{"formula": "Be2AlSi2N5", "sg": "P2_1, No. 4", "case": "neutral N vacancy (V_{N})", "xc": "r2SCAN meta-GGA", "ΔM_tot per vacancy [Bohr magnetons]": 1}
{"formula": "Cs2CuVTe4", "sg": "Fddd, No. 70", "case": "neutral Cu vacancy (Vac_{Cu})", "xc": "r²SCAN+rVV10", "ΔM_tot per vacancy [Bohr magnetons]": 0.00}
{"formula": "Mg30CdFeO32", "sg": "P4/mmm", "case": "neutral O vacancy", "xc": "r²SCAN+U", "ΔM_tot per vacancy [Bohr magnetons]": 0.00}
{"formula": "Cs4BeGa3Ti3O12(AsO4)", "sg": "P1, No. 1", "case": "neutral O vacancy (V_{O})", "xc": "r2SCAN meta-GGA", "ΔM_tot per vacancy [Bohr magnetons]": 0.00}
{"formula": "SrHfAsN", "sg": "P4/nmm, No. 129", "case": "neutral N vacancy (V_{N})", "xc": "r2SCAN meta-GGA", "ΔM_tot per vacancy [Bohr magnetons]": 0.00}
{"formula": "SrPdS2", "sg": "I4_1/amd, No. 141", "case": "neutral S vacancy (V_{S})", "xc": "r²SCAN+rVV10", "ΔM_tot per vacancy [Bohr magnetons]": 0.00}
{"formula": "K12Hg2BiTe5", "sg": "R3m, No. 160", "case": "neutral Te vacancy (V_{Te})", "xc": "r²SCAN+rVV10", "ΔM_tot per vacancy [Bohr magnetons]": 0.00}
{"formula": "Sr3InN3", "sg": "P63/m", "case": "neutral In vacancy", "xc": "r2SCAN meta-GGA", "remark": "unsure", "ΔM_tot per vacancy [Bohr magnetons]": 0.00}
{"formula": "NaLiBe3O4", "sg": "I4/m, No. 87", "case": "neutral O vacancy (V_{O})", "xc": "r2SCAN meta-GGA", "ΔM_tot per vacancy [Bohr magnetons]": 0.00}
{"formula": "Pb2MgTeO6", "sg": "R3, No. 146", "case": "neutral O vacancy (V_{O})", "xc": "r2SCAN meta-GGA", "ΔM_tot per vacancy [Bohr magnetons]": 0.00}
{"formula": "LuAgSi2O6", "sg": "C2/c, No. 15", "case": "neutral O vacancy (V_{O})", "xc": "HSE06 hybrid DFT", "ΔM_tot per vacancy [Bohr magnetons]": 0.00}
{"formula": "ZnSc2Se4", "sg": "Pnma, No. 62", "case": "neutral Se vacancy (V_{Se})", "xc": "r2SCAN meta-GGA", "ΔM_tot per vacancy [Bohr magnetons]": 0.00}
{"formula": "LiYZr15O30", "sg": "P1, No. 1", "case": "neutral Zr vacancy (V_{Zr})", "xc": "r2SCAN meta-GGA", "ΔM_tot per vacancy [Bohr magnetons]": 0.00}
{"formula": "Ca4Al2Sb2Se3", "sg": "C2/m, No. 12", "case": "neutral Se vacancy (V_{Se})", "xc": "r2SCAN meta-GGA", "ΔM_tot per vacancy [Bohr magnetons]": 0.00}
{"formula": "Bi2Zn2Sb4Te4Se3S4", "sg": "P-3m1, No. 164", "case": "neutral Zn vacancy (V_{Zn})", "xc": "r²SCAN+rVV10", "ΔM_tot per vacancy [Bohr magnetons]": 0.00}
{"formula": "Be13C5N2", "sg": "P4/mmm", "case": "neutral N vacancy", "xc": "r2SCAN meta-GGA", "ΔM_tot per vacancy [Bohr magnetons]": 1}
{"formula": "Sr2CaPtAsTe2", "sg": "P6_3/mmc, No. 194", "case": "neutral Ca vacancy (V_{Ca})", "xc": "r2SCAN meta-GGA", "ΔM_tot per vacancy [Bohr magnetons]": 0.00}
{"formula": "CsIn2Al2Sb3Te2", "sg": "P-4m2, No. 115", "case": "neutral Te vacancy (V_{Te})", "xc": "r²SCAN+rVV10", "ΔM_tot per vacancy [Bohr magnetons]": 0.00}
{"formula": "Sn5O(AsO4)6", "sg": "R-3, No. 148", "case": "neutral O vacancy (V_{O})", "xc": "r2SCAN meta-GGA", "ΔM_tot per vacancy [Bohr magnetons]": 0.00}
{"formula": "Ba3PbO5", "sg": "P4/ncc", "case": "neutral O vacancy", "xc": "r²SCAN+rVV10", "ΔM_tot per vacancy [Bohr magnetons]": 0.00}
{"formula": "Gd2Ge2O7", "sg": "C2/m, No. 12", "case": "neutral O vacancy (V_{O})", "xc": "HSE06 hybrid DFT", "ΔM_tot per vacancy [Bohr magnetons]": 0.00}
{"formula": "Cu3ZnGa2Si5AsP12", "sg": "P1, No. 1", "case": "neutral Cu vacancy (V_{Cu})", "xc": "r2SCAN meta-GGA", "ΔM_tot per vacancy [Bohr magnetons]": 0.00}
{"formula": "K2BeSiH6", "sg": "P3m1, No. 156", "case": "neutral Si vacancy (V_{Si})", "xc": "r2SCAN meta-GGA", "ΔM_tot per vacancy [Bohr magnetons]": 0.00}
{"formula": "LiMgSiS", "sg": "R-3m, No. 166", "case": "neutral S vacancy (V_{S})", "xc": "r2SCAN meta-GGA", "ΔM_tot per vacancy [Bohr magnetons]": 0.00}